r2SCAN predicts that NaPbCoH6 (sodium lead cobalt hydride) in Cm has a calculated E_gap of 1.86 eV. HSE06 gives MoNbV2C3 (molybdenum niobium vanadium carbide) in R3m a calculated E_gap of 0.00 eV. HSE06@PBE gives a two-dimensional (2D) nanosheet of S1 Sb4 Se1 Te4 (uniaxial strain of +2% parallel to the shortest primitive vector, no Poisson relaxation) a calculated E_gap of 1.10 eV. HSE06 gives TaRu2Al5 intermetallic in I4/mmm a calculated E_gap of 0.00 eV. LDA predicts that C38H40Cl6N6O2S2 in P-1 (at 2 GPa) has a calculated E_gap of 0.59 eV. HSE06+D3 predicts that GeH3Cl (germyl chloride) in Cmc21 (ε_biax = -1% in the (001) plane) has a calculated E_gap of 6.15 eV. r2SCAN gives Sr2CuZn2Sb3 in P63/mmc (at 2 GPa) a calculated E_gap of 0.00 eV. r2SCAN+rVV10 gives Al2 Cl2 O1 Te1 in Pmmn (1 GPa) a calculated E_gap of 0.00 eV. HSE06 predicts that PdPbI6 (palladium lead iodide) in R-3m (ε_biax = +0.75% in the (0001) plane) has a calculated E_gap of 0.00 eV. SOGGA predicts that RhPt5Ru4 intermetallic in P4/mmm (in the RhPt5Cu4 lattice) has a calculated E_gap of 0.00 eV. HSEsol predicts that Co4Ga3Al intermetallic in R-3m (1.5 GPa) has a calculated E_gap of 0.00 eV. HSE06 predicts that Cd4 S3 Se1 in Pmm2 has a calculated E_gap of 0.71 eV. MGGAC predicts that V2PdSi2 (vanadium palladium silicide) in P4/mbm has a calculated E_gap of 0.00 eV. r2SCAN+rVV10 gives FeNb2S6 in Cm (Cm order with 67% unlike pairs) a calculated E_gap of 1.25 eV. vdW-DF2 gives Ni3Pd3InSn intermetallic in Pm a calculated E_gap of 0.00 eV. DSH gives Ag1 La1 O1 Se1 in P4/nmm a calculated E_gap of 2.61 eV. As measured, SnTe (phase not stated) has a band gap of 0.3 eV (8e+20 carriers per cm³, 4.2 K, p-type, tunnelling). r2SCAN predicts that SnTe (tin monotelluride) in I41md has a calculated E_gap of 0.00 eV. r2SCAN gives FeAgO4 (iron silver oxide) in I-4 a calculated E_gap of 0.00 eV. HSE06 predicts that C13H11Br2N2Sb in Cm has a calculated E_gap of 2.99 eV. HSE06 gives RuAuF6 (ruthenium gold fluoride) in R-3m a calculated E_gap of 2.05 eV. HSE06 predicts that WCu8 intermetallic in I4/mmm has a calculated E_gap of 0.00 eV. PBEsol predicts that N2 Te1 Zr2 in Immm (ε_biax = +3% in the (001) plane) (remark: doubtful: the gap is so narrow that the bands may be crossed or inverted) has a calculated E_gap of 0.06 eV. M06-HF gives Ag2 As1 Cl6 K1 in R3 (in the KAg2SbCl6 lattice) a calculated E_gap of 8.92 eV. LC-ωPBE gives Cu3Ga3SiSe8 in P-4 a calculated E_gap of 6.89 eV. HSE12s gives Al2 N1 P1 in Amm2 a calculated E_gap of 0.96 eV. PBEsol predicts that ZrTi2Si2 in P4/mbm (-3% uniaxial strain along [001], other dimensions held) has a calculated E_gap of 0.00 eV. HSE06 gives Mg2AgF5 (magnesium silver fluoride) in Cmcm (ε_biax = +1% in the (001) plane) a calculated E_gap of 4.33 eV. GW (G₀W₀@HSE06) gives C1 F1 Sr1 in C2/m ((001)-plane biaxial strain: -4.5%, cell clamped out of plane) a calculated E_gap of 6.45 eV. HSEsol gives NbWAl2Rh2 in Imm2 (on the lattice of NbWRu2Rh2) a calculated E_gap of 0.00 eV. PBEsol gives CrHgO2 (chromium mercury oxide) in R-3m (↑↑↓↓) a calculated E_gap of 0.00 eV. HSE06 predicts that TaPd7 intermetallic in I4/mmm has a calculated E_gap of 0.00 eV. PBEsol+D3(BJ) predicts that CdI2-type silicon(IV) sulfide in P-3m1 ([0001]–[1-100] shear strain: +6.75%) has a calculated E_gap of 0.93 eV.